Cs3V2O3(O2)F5 [P-1]
functional: r2SCAN
mass density: 3.83 g cm⁻³
E_compound − E_competing phases: 49 meV/atom
cohesive energy: 4.65 eV/atom

K4IrO4 [C2/m]
functional: r2SCAN
mass density: 4.02 g cm⁻³
E_compound − E_competing phases: -93 meV/atom
cohesive energy: 3.83 eV/atom

manganic chloride [R-3]
functional: r2SCAN+U+rVV10
mass density: 3.11 g cm⁻³
E_compound − E_competing phases: 70 meV/atom
N(EF): 0.08 per eV per atom

Ti3TaNb4 [Im-3m]
functional: PBE
mass density: 8.17 g cm⁻³
E_compound − E_competing phases: 57 meV/atom
cohesive energy: 6.43 eV/atom
N(EF): 1.93 per eV per atom

cubic fluoroperovskite RbBeF3
functional: r2SCAN
mass density: 4.56 g cm⁻³
E_compound − E_competing phases: 415 meV/atom
cohesive energy: 4.40 eV/atom

TlOsO3 [R-3]
functional: vdW-DF-cx
mass density: 9.00 g cm⁻³
E_compound − E_competing phases: 46 meV/atom

LaTaSiO6 [P-1], no spin
functional: PBE
mass density: 6.08 g cm⁻³
cohesive energy: 7.03 eV/atom

Al3SeS2Cl3 [Pmn2_1]
functional: r2SCAN+rVV10
mass density: 2.51 g cm⁻³
E_compound − E_competing phases: 7 meV/atom
cohesive energy: 4.14 eV/atom

Li2AuSb [F-43m]
functional: PBE
mass density: 7.66 g cm⁻³
E_compound − E_competing phases: -49 meV/atom
cohesive energy: 2.78 eV/atom
N(EF): 0.08 per eV per atom

TiGaGe [Fdd2], no spin
functional: r2SCAN
mass density: 6.56 g cm⁻³
cohesive energy: 4.14 eV/atom
N(EF): 0.63 per eV per atom

Cs4NiPdO4 [C2/m]
functional: r2SCAN+rVV10
mass density: 6.58 g cm⁻³
E_compound − E_competing phases: 106 meV/atom
cohesive energy: 3.52 eV/atom

V2Fe4ZnSn [P4/mmm]
functional: r2SCAN
mass density: 7.77 g cm⁻³
E_compound − E_competing phases: 142 meV/atom
cohesive energy: 4.05 eV/atom
N(EF): 0.42 per eV per atom

Na4Ba3Bi4 [Immm]
functional: r2SCAN+rVV10
mass density: 5.90 g cm⁻³
E_compound − E_competing phases: 4 meV/atom
cohesive energy: 2.81 eV/atom
N(EF): 0.14 per eV per atom

rhodium(III) oxide hydroxide [Pmn2_1]
functional: r2SCAN
mass density: 6.83 g cm⁻³
cohesive energy: 4.39 eV/atom

V2CN [P6_3/mmc]
functional: r2SCAN
mass density: 6.09 g cm⁻³
cohesive energy: 6.29 eV/atom
N(EF): 0.54 per eV per atom

MgNiGe [Pnma]
functional: r2SCAN
mass density: 5.76 g cm⁻³
E_compound − E_competing phases: -9 meV/atom
cohesive energy: 3.78 eV/atom
N(EF): 0.39 per eV per atom

Sc3Zr3CoBi2 [P-62m]
functional: LDA
mass density: 7.77 g cm⁻³
N(EF): 1.53 per eV per atom

manganese monogermanide [P6_3/mmc]
functional: r2SCAN
mass density: 6.50 g cm⁻³
cohesive energy: 3.68 eV/atom
N(EF): 0.269 per eV per atom

Y2CdTe4 [Pnma]
functional: r2SCAN+rVV10
mass density: 5.48 g cm⁻³
E_compound − E_competing phases: 34 meV/atom
cohesive energy: 4.18 eV/atom

Na2FeRhO4 [R-3m]
functional: r2SCAN+U
mass density: 5.21 g cm⁻³
E_compound − E_competing phases: 4 meV/atom

LiTl2Br3 [Cmcm]
functional: r2SCAN+rVV10
mass density: 6.10 g cm⁻³
E_compound − E_competing phases: 19 meV/atom
cohesive energy: 2.99 eV/atom

NbBe12 [I4/mmm]
functional: PBE
mass density: 2.96 g cm⁻³
E_compound − E_competing phases: -4 meV/atom
cohesive energy: 4.13 eV/atom
N(EF): 0.22 per eV per atom
experimental value: density 2.91 g/cm³ (polycrystal, pressed sample, 100% dense)

Cs4IrO4 [C2/m]
functional: r2SCAN+rVV10
mass density: 6.08 g cm⁻³
E_compound − E_competing phases: -73 meV/atom
cohesive energy: 3.86 eV/atom

Li2IrPb [F-43m]
functional: r2SCAN
mass density: 10.60 g cm⁻³
E_compound − E_competing phases: 91 meV/atom
cohesive energy: 3.49 eV/atom
N(EF): 0.40 per eV per atom

LiVO2 [I41/amd]
functional: r2SCAN+U
mass density: 4.18 g cm⁻³
E_compound − E_competing phases: -28 meV/atom
experimental value: LiVO2 (R-3m): density 4.4 g/cm³

cubic perovskite thallium manganese trichloride
functional: r2SCAN+rVV10
mass density: 4.96 g cm⁻³
E_compound − E_competing phases: 7 meV/atom
cohesive energy: 3.47 eV/atom
experimental value: TlMnCl3 (phase not stated): density 4.856 g/cm³ (298 K, from lattice constants)

(C2N2SCl2)(Cl2) [P-1]
functional: r2SCAN+D4
mass density: 1.91 g cm⁻³
E_compound − E_competing phases: 194 meV/atom

LuYTaVO8 [C2]
functional: r2SCAN
mass density: 7.29 g cm⁻³

Li7SbO6 [R3]
functional: r2SCAN
mass density: 3.44 g cm⁻³
E_compound − E_competing phases: 23 meV/atom
cohesive energy: 4.19 eV/atom

YPt2Be2 [Fddd]
functional: r2SCAN
mass density: 10.25 g cm⁻³
cohesive energy: 5.54 eV/atom
N(EF): 0.356 per eV per atom

Ar2NaSbF6 [Fm-3m]
functional: r2SCAN
mass density: 3.34 g cm⁻³
E_compound − E_competing phases: 44 meV/atom
cohesive energy: 3.04 eV/atom

Co3H [P6_322]
functional: r2SCAN
mass density: 8.74 g cm⁻³
cohesive energy: 4.07 eV/atom
N(EF): 0.557 per eV per atom